{"compound": "LaTaN2O", "space_group": "No. 14", "measured": "LaTaN2O (phase not stated): optical gap 2.0 eV (powder, diffuse reflectance onset)", "method": "HSE", "calculated band-gap energy [eV]": 2.31}
{"compound": "NaLi2MoO4", "space_group": "No. 121", "method": "LDA", "remark": "doubtful: the gap is so narrow that the bands may be crossed or inverted", "calculated band-gap energy [eV]": 0.05}
{"compound": "RhCu5", "space_group": "No. 12", "method": "r²SCAN", "calculated band-gap energy [eV]": 0.00}
{"compound": "Sr2CaMgCl8", "space_group": "Cmmm", "system": "+2% biaxial strain in the (100) plane, other dimensions held", "method": "HSE", "calculated band-gap energy [eV]": 6.09}
{"compound": "Co2Ni2Cu3", "space_group": "No. 44", "system": "under 16 GPa", "method": "HISS", "calculated band-gap energy [eV]": 0.00}
{"compound": "MgZn7Se8", "space_group": "No. 121", "method": "r²SCAN", "calculated band-gap energy [eV]": 2.02}
{"compound": "Tl4MnPbF12", "space_group": "No. 166", "system": "under 6 GPa", "method": "HSE", "calculated band-gap energy [eV]": 2.56}
{"compound": "ζ′-Au5Sn", "system": "sheared by +3% between the [0001] and [1-100] axes", "measured": "unstrained Au5Sn (R32): band gap 0 eV (a metal, no gap)", "method": "r²SCAN", "calculated band-gap energy [eV]": 0.00}